Simulation summary

1. ordered Sn₀.₅Ge₀.₅O (No. 129): HSE06@PBE calculated Eg 0.96 eV
2. CrBr₂ (chromous bromide) (No. 164): LDA (VWN) magnetization M 1.33 μ_B/atom
3. ordered AgIn₀.₅Ga₀.₅S₂ (No. 82): HSE06@PBE calculated Eg 1.75 eV
4. ordered Ga₀.₅Al₀.₅Sb (No. 156): r2SCAN meta-GGA density 4.837 g/cc, ⟨dNN⟩ 2.664 Å, length of lattice vector a 4.340 Å, cell parameter along the c axis 21.48 Å, average distance from the Sb site to its 4 nearest neighbors 2.667 Å